Calculated properties

* wurtzite InP (P63mc), self-trapped hole: r2SCAN+rVV10 (remark: no self-trapped carrier was found) trapping energy 0.00 eV
* Ag3VSe3S (R3m, #160), small electron polaron: r2SCAN+rVV10 (remark: no self-trapped carrier was found) trapping energy 0.00 eV
* ordered Mg0.25Zn0.75O (Cm, #8), hole trapped by its own lattice distortion: r2SCAN (remark: no self-trapped carrier was found) trapping energy 0.00 eV
* WN2 (Fd-3m, #227), small electron polaron: r2SCAN (remark: no self-trapped carrier was found) trapping energy 0.00 eV